Compound & Space group & System & Theory & Remark & Result \\
\hline
Pd3CuSn2Sb6 & R-3 & - & AM05 & - & DOS within ~0.4 eV of E_F 0.491 states/eV per atom \\
Sc6Bi2SbS3 & C2/m & - & N12 & - & DOS within ~0.4 eV of E_F 0.539 states/eV per atom \\
VGeO4 & Pmmm & - & r2SCAN & - & DOS within ~0.4 eV of E_F 0.249 states/eV per atom; DOS spin polarization near E_F 99.51 %; largest on-site spin moment 0.998 Bohr magnetons; energy relative to the I41md ordering 10.88 meV atom⁻¹ \\
Pb2SnNb3O9 & Cmmm & - & PBEsol & - & DOS within ~0.4 eV of E_F 0.361 states/eV per atom \\
C4H10Br2AuN10 & P-1 & - & r2SCAN & - & DOS within ~0.4 eV of E_F 0.104 states/eV per atom \\
Mo6Ru7 & R-3m & - & r2SCAN & - & DOS within ~0.4 eV of E_F 1.027 states/eV per atom \\
CuIn4ScO8 & F-43m & fixed CuIn4AlO8 cell & BEEF-vdW & doubtful: the average over energy may be far from the value at the Fermi level itself, and can even change the other way & DOS within ~0.4 eV of E_F 0.494 states/eV per atom \\
Fe6CoMn2Ni3 & P4mm & on the lattice of Fe6CoPt2Ni3 & PBEsol & doubtful & DOS within ~0.4 eV of E_F 1.175 states/eV per atom; DOS spin polarization near E_F -29.15 %; largest on-site spin moment 2.738 Bohr magnetons \\
MoSn2 & Fddd & - & r2SCAN & - & DOS within ~0.4 eV of E_F 0.468 states/eV per atom \\
Sr2GaTe4 & P21/m & - & optB88-vdW & - & DOS within ~0.4 eV of E_F 0.093 states/eV per atom \\
Hf6Zn4InPb & I4/mmm & +1% biaxial strain in the (001) plane & HSEsol & - & DOS within ~0.4 eV of E_F 0.544 states/eV per atom \\
InBSbAs & Pmm2 & - & LDA (VWN) & - & DOS within ~0.4 eV of E_F 0.190 states/eV per atom \\
HfZrV2Se8 & P2/m & - & r2SCAN+D3(BJ) & doubtful: the cells may be in different spin or electronic states, so their differences needn't come from the stated change & DOS within ~0.4 eV of E_F 0.412 states/eV per atom; DOS spin polarization near E_F 71.15 %; largest on-site spin moment 1.465 Bohr magnetons \\
TiWS3Se & P3m1 & - & r2SCAN-L & - & DOS within ~0.4 eV of E_F 0.280 states/eV per atom \\
Ni4Au2CuAgPb8 & C2/m & - & vdW-DF2 & - & DOS within ~0.4 eV of E_F 0.574 states/eV per atom \\
LaFeNb2O7Cl & P4/mmm & - & r2SCAN & - & DOS within ~0.4 eV of E_F 0.126 states/eV per atom; DOS spin polarization near E_F -71.14 %; largest on-site spin moment 3.660 Bohr magnetons \\